r²SCAN predicts that calcium chromium nitride (Ca8Cr3N8) [C2/m] has a Bader partial charge averaged over Ca sites of 1.44 e, a Bader partial charge averaged over Cr sites of 0.70 e and a Bader partial charge averaged over N sites of -1.70 e. r²SCAN predicts that titanium palladium nitride (Ti3PdN) [I4/mcm] has a Bader partial charge averaged over Ti sites of 1.43 e, a Bader partial charge averaged over Pd sites of -2.28 e and a Bader partial charge averaged over N sites of -2.02 e. r²SCAN predicts that the Mg-Ni-Cu compound MgNi4Cu [F-43m] has a Bader partial charge averaged over Mg sites of 1.63 e, a Bader partial charge averaged over Ni sites of -0.40 e and a Bader partial charge averaged over Cu sites of -0.03 e. r²SCAN gives hollandite TiO2 [I4/m] a Bader partial charge averaged over Ti sites of 2.35 e and a Bader partial charge averaged over O sites of -1.17 e. r²SCAN predicts that Ca3GaAl [Cmcm] has a Bader partial charge averaged over Ca sites of 1.21 e, a Bader partial charge averaged over Ga sites of -1.83 e and a Bader partial charge averaged over Al sites of -1.80 e. r²SCAN gives calcium gold germanide (Ca2Au6Ge) [Fm-3m] a Bader partial charge averaged over Ca sites of 1.50 e, a Bader partial charge averaged over Au sites of -0.61 e and a Bader partial charge averaged over Ge sites of 0.64 e. r²SCAN predicts that the La-Ag-Zn-Ga compound La2Ag4ZnGa3 [P-4m2] has a Bader partial charge averaged over La sites of 1.58 e, a Bader partial charge averaged over Ag sites of -0.69 e, a Bader partial charge averaged over Zn sites of 0.00 e and a Bader partial charge averaged over Ga sites of -0.13 e. r²SCAN gives Sc4AuC2S [P-6m2] a Bader partial charge averaged over Sc sites of 1.73 e, a Bader partial charge averaged over Au sites of -1.13 e, a Bader partial charge averaged over C sites of -2.19 e and a Bader partial charge averaged over S sites of -1.40 e.